an O vacancy holding one H in amorphous Ga-Zn oxide (Ga:Zn = 5:1), mean over sites
functional: HSE06 + transition-state theory with r2SCAN prefactors
remark: a learned potential made the glass; not checked against measurements
log10 of the hop rate (s⁻¹) for the lowest-barrier jump of metal-bound H to form a hydroxyl, charge state +1, 100 °C: -2.6
log10 of the hop rate (s⁻¹) for the lowest-barrier jump of metal-bound H to form a hydroxyl, charge state +1, 250 °C: 1.8
log10 of the hop rate (s⁻¹) for the lowest-barrier jump of metal-bound H to form a hydroxyl, charge state +1, 400 °C: 4.4

interstitial H near the interface of Si4O5N2 on Si(001), 0.5 Å into the amorphous Si4O5N2 from interface 1, bonded to 1 Si at charge +1, bonded to 1 Si at charge -1
functional: TASK
remark: one site in one model; one charge is only metastable; includes a wider rearrangement of the stack; a lower state of another sort isn't counted; the H stays a proton, with its electrons on the stack's own atoms; not converged with the cell's size; the same calculation in HSE06 missed its lab check
E<sub>t</sub> − E<sub>v</sub> (0/-1), Si: -0.51 eV

bare RuAl(110), surface Al atom (bonded to 6 Ru and 3 Al, and to C and Co of the adsorbate; 0.1 Å below the adsorbate-free surface's top heavy atom) beside intact adsorbed dicobalt hexacarbonyl tert-butylacetylene, coverage 1.00 per nm²
functional: r2SCAN on r2SCAN+rVV10 geometries
remark: at best metastable, as a reacted form is lower
Bader effective charge of aluminum in the ground state: 1.94 e
final-state partial charge on Al from Bader analysis, including the charge of the core hole: 0.59 e

4H-CSi, Sb atom occupying a C lattice site, on the 2b site with 4 Si neighbours at a mean 1.88 Å
functional: r²SCAN
Sb–Si nearest-neighbour bond length for charge +1: 2.30 angstrom
Δr(Sb) from the lattice site, q = +1: 0.01 angstrom
Sb–Si nearest-neighbour bond length for charge 0: 2.32 angstrom
Δr(Sb) from the lattice site, q = 0: 0.04 angstrom

Sn solute at the Σ17 (530)[001] symmetrical tilt GB in bcc Mo, one solute atom per 0.87 nm²
functional: r²SCAN
remark: only its sign was checked against measurements
Rice-Wang change in work of separation per solute atom, solute left in its as-cleaved position (negative if embrittling): -1.46 eV
ΔW<sub>sep</sub> (solute at its as-cleaved surface site): -0.27 J/m²

Cl substitution for Mo at the (103)[010] symmetric tilt GB in C11b-type MoSi<sub>2</sub>, one solute atom per 0.99 nm²
functional: PBEsol
remark: not checked against measurements
E<sub>seg</sub> at the most stable segregation site, relative to a substitutional site in bulk MoSi<sub>2</sub> (negative if bound): -0.96 eV

dissociative attachment process e + ReO<sub>2</sub>H → H + ReO<sub>2</sub>⁻ in the gas phase
functional: r2SCAN-D4//ωB97X-D3(BJ)
remark: not checked against measurements; a ground state's spin is unsure
thermochemical onset at 0 K: 1.01 eV

amorphous SiC:H with a hydrogen content of 42 at.% (simulation cell Si<sub>40</sub>C<sub>44</sub>H<sub>60</sub>), reaction Si-Si + H2 → Si-H + H-Si of one molecule with one Si-Si bond, mean over 3 typical bonds
functional: rev-vdW-DF2 on r2SCAN+rVV10 geometries
remark: the same calculation in r2SCAN+rVV10 missed its lab check on reaction energies; the glass is a bond-switching model
overall reaction energy from the free gas molecule and guest-free glass to the product (negative if downhill): 0.78 eV